DFT (r2SCAN) predicts that an interstitial N2 molecule in amorphous In-Ga-Zn oxide (In:Ga:Zn = 1:4:1) (mean over sites beside voids) (remark: a learned potential made the glass; not checked against measurements; a lower hop is often missed; one hop doesn't show how mobile it is; the sites that gave a value needn't be typical) has a minimum activation energy for a single N2 diffusion jump in the 0 charge state of 1.89 eV.

HSE06 (relaxed in HSE06) gives chlorine interstitial defect in a-In-Zn-O, In/Zn = 1/5 (mean over sites) (remark: a learned potential made the glass; not checked against measurements; a lower hop is often missed; one hop doesn't show how mobile it is) a lowest barrier to a single site-to-site hop of Cl, q = -1 of 1.42 eV.

HISS gives O interstitial in amorphous In-Ga-Zn-O (In:Ga:Zn = 2:1:3) (mean over sites) (remark: a learned potential made the glass; not checked against measurements; it may sooner change its charge at some sites; a lower hop is often missed; the sites that gave a value needn't be typical) a lowest single-hop barrier (charge -2, the spare oxide ion moves on) of 1.04 eV.

DD-PBE0 predicts that interstitial F in amorphous InGaZnO4 of low density (5.24 g/cm³) (mean over sites) (remark: a learned potential made the glass; not checked against measurements; a lower hop is often missed; one hop doesn't show how mobile it is) has a lowest barrier to a single site-to-site hop of F, q = -1 of 0.94 eV.

DD-PBE0 gives F interstitial in amorphous In-Ga-Zn-O (In:Ga:Zn = 3:2:1) (mean over sites) (remark: a learned potential made the glass; not checked against measurements; a lower hop is often missed; one hop doesn't show how mobile it is) a lowest barrier to a single site-to-site hop of F, q = -1 of 0.98 eV.

HISS predicts that an interstitial N2 molecule in amorphous In-Ga-Zn oxide (In:Ga:Zn = 2:1:1) (mean over sites beside voids) (remark: a learned potential made the glass; not checked against measurements; a lower hop is often missed; one hop doesn't show how mobile it is) has a minimum activation energy for a single N2 diffusion jump in the 0 charge state of 1.75 eV.

hybrid DFT (HSE06) predicts that substitutional Cl at the O site in a-InGaZnO with In:Ga:Zn = 3:1:1 (mean over sites) (remark: a learned potential made the glass; not checked against measurements; a lower hop is often missed; one hop doesn't show how mobile it is) has a lowest barrier to a single site-to-site hop of Cl, q = +1 of 1.76 eV.